First-principles data

Q: What does DFT (r2SCAN) give for the Si atom adsorbed on the Si-terminated (112) surface of WSi$_{2}$ (space group C11b) (surface atoms repositioned to the most stable arrangement identified in the cell of the ideal termination) (remark: not checked against measurements; this form of the face wouldn't be stable in equilibrium; may not be converged with the cell's size)?
A: The effective formation energy at 300 °C relative to the stoichiometric bulk crystal is 0.08 eV.